Within LDA, Ge2Ga2O5 [P-3m1, #164] (pressure: 1 GPa) is found to have a m_h* (harmonic average over directions) of 0.985 mₑ. Within PBEsol, InAlO3 [R-3c, #167] is found to have a m_h* (harmonic average over directions) of 1.959 mₑ. beta-GaSe (pressure: 1.5 GPa) was studied in LDA, where its m_h* (harmonic average over directions) equals 0.184 mₑ. Experimentally, GaSe (hexagonal, P63/mmc) at ambient pressure has a hole mass of 0.2 m_e (along c). Within PBE, GeSi2O6 [C222, #21] (-1% [001] uniaxial strain) (remark: doubtful) is found to have a m_h* (harmonic average over directions) of 2.840 mₑ. Within WC, W2Mo2S7Se [Pm, #6] (-2% [010] uniaxial strain) is found to have a m_h* (harmonic average over directions) of 0.744 mₑ. Within PBEsol, Li8GeO6 [R-3, #148] (remark: doubtful) is found to have a m_h* (harmonic average over directions) of 1.387 mₑ. Within LDA, In2GaAlSe6 [Cm] is found to have a m_h* (harmonic average over directions) of 0.628 mₑ. Cs2Pb2Br3I3 [Pmm2, #25] (in the unit cell of Cs2Pb2Cl3I3) was studied in PBE, where its m_h* (harmonic average over directions) equals 0.173 mₑ. Within PBE+D3, BiSbSe2Br2 [P2_1/m, #11] is found to have a m_h* (harmonic average over directions) of 0.740 mₑ. Within PBEsol, YInN2 [Cm, #8] ((010) in-plane biaxial strain of +1.2%) is found to have a m_h* (harmonic average over directions) of 0.548 mₑ, a strain energy of 3.959 meV per atom and an average in-plane stress (tensile positive) of 4.032 GPa. ZrO2 [P4_2/nmc, #137] (applied [110]–[001] shear of +2.25%) was studied in PBEsol (remark: doubtful), where its m_h* (harmonic average over directions) equals 1.553 mₑ. Within vdW-DF-C09, CdPbO2 [P4mm] (remark: doubtful) is found to have a m_h* (harmonic average over directions) of 0.514 mₑ. AgTaO3 [Pm-3m] (on the lattice of KTaO3) was studied in r2SCAN, where its m_h* (harmonic average over directions) equals 1.642 mₑ. Within TPSS, Ga2Si2O7 [C2/c] (remark: doubtful) is found to have a m_h* (harmonic average over directions) of 3.881 mₑ. Within LAK, Ba3SrNb2O9 [P6_3/mmc, #194] (pressure: 6 GPa) is found to have a m_h* (harmonic average over directions) of 2.738 mₑ. AlBN2 [P3m1, #156] was studied in PBEsol, where its m_h* (harmonic average over directions) equals 0.834 mₑ. Within PBEsol, Si5GeN8 [Pm] (+1.5% uniaxial strain along [100]) is found to have a m_h* (harmonic average over directions) of 1.082 mₑ, a strain energy of 2.059 meV per atom and a σ_uniaxial (tensile > 0) of 4.230 GPa. Within AM05, LaPbAlTiO6 [P4/nmm, #129] is found to have a m_h* (harmonic average over directions) of 0.957 mₑ. CdMgSn2O6 [R3, #146] ((11-20) in-plane biaxial strain of +1.2%) was studied in PBE, where its m_h* (harmonic average over directions) equals 2.378 mₑ, its strain energy equals 2.379 meV per atom and its average in-plane stress (tensile positive) equals 2.480 GPa. GaAl2PAs2 [P3m1, #156] (+1.5% [0001] uniaxial strain, lateral dimensions fixed) was studied in r2SCAN, where its m_h* (harmonic average over directions) equals 0.218 mₑ, its strain energy equals 2.453 meV per atom and its σ_uniaxial (tensile > 0) equals 2.363 GPa. Within r2SCAN, CdZn4SSe4 [Imm2, #44] (applied [001]–[100] shear of +3.6%) is found to have a m_h* (harmonic average over directions) of 0.310 mₑ, a strain energy of 3.444 meV per atom and a shear stress component of 1.325 GPa. InGa3Se2S2 [P3m1, #156] was studied in TPSS, where its m_h* (harmonic average over directions) equals 0.303 mₑ. Within r2SCAN, BaSrHfTiO6 [Cm, #8] (-2% [001] uniaxial strain) (remark: doubtful) is found to have a m_h* (harmonic average over directions) of 1.240 mₑ. α-PbO2-type TiO2 was studied in r2SCAN, where its m_h* (harmonic average over directions) equals 1.514 mₑ. When TiO2 (anatase, I41/amd) is measured, the hole mass is 0.8 m_e. w-BN was studied in LDA, where its m_h* (harmonic average over directions) equals 0.699 mₑ. Within PBEsol+D3, CaBaO4 [P2_1/c, #14] (remark: doubtful) is found to have a m_h* (harmonic average over directions) of 1.118 mₑ. Within PBE, Ba2BiNbO6 [Fm-3m, #225] is found to have a m_h* (harmonic average over directions) of 0.353 mₑ, an arithmetic mean of the Voigt and Reuss shear moduli of 52.79 GPa, an E_VRH of 138.7 GPa, an elastic constant C11 of 240.7 GPa and an elastic constant C12 of 66.07 GPa. YScGaN3 [P3m1, #156] was studied in PBEsol, where its m_h* (harmonic average over directions) equals 0.610 mₑ. InGaAlP3 [Cm, #8] (+1.5% (100) biaxial strain, out-of-plane dimension fixed) was studied in r2SCAN, where its m_h* (harmonic average over directions) equals 0.247 mₑ. Within WC, GaAl3N4 [P-43m] is found to have a m_h* (harmonic average over directions) of 0.950 mₑ. Ga2B2N3P [P3m1, #156] was studied in PBEsol, where its m_h* (harmonic average over directions) equals 0.400 mₑ. YSc3GaN5 [Cm, #8] (in the unit cell of YSc3InN5) was studied in PBEsol, where its m_h* (harmonic average over directions) equals 0.488 mₑ.